Simulation summary

NbMn2 (space group Fd-3m) by r2SCAN+rVV10 => shear modulus 91 GPa, Young's modulus 209 GPa
Sr3AsN (space group Pnma, No. 62) by r2SCAN meta-GGA => shear modulus 33 GPa, Young's modulus 82 GPa
Mg2VO3 (space group P-3m1, No. 164) by r2SCAN+U => shear modulus 125 GPa, Young's modulus 303 GPa
SnSe5 (space group C2/m, No. 12) by r2SCAN+rVV10 => shear modulus 18 GPa, Young's modulus 46 GPa
Mn2NiGe (space group I4/mmm, No. 139) by r2SCAN meta-GGA => shear modulus 64 GPa, Young's modulus 161 GPa
Co2Fe6VO8(PO4)3 (space group P1) by r2SCAN+U => shear modulus 48 GPa, Young's modulus 128 GPa
Mn2SiTe4 (space group I-4, No. 82) by r2SCAN+rVV10 => shear modulus 15 GPa, Young's modulus 40 GPa
MgRu2O6 (space group P42/mnm, No. 136) by r2SCAN meta-GGA => shear modulus 86 GPa, Young's modulus 226 GPa
CaMn2Si2 (space group I4/mmm) by r2SCAN meta-GGA => shear modulus 59 GPa, Young's modulus 138 GPa
CuMgO2 (space group C2/m, No. 12) by r2SCAN meta-GGA => shear modulus 81 GPa, Young's modulus 207 GPa
V2CS2 (space group R-3m) by r2SCAN meta-GGA => shear modulus 35 GPa, Young's modulus 87 GPa
HfMn6Ge6 (space group P6/mmm) by r2SCAN meta-GGA => shear modulus 103 GPa, Young's modulus 251 GPa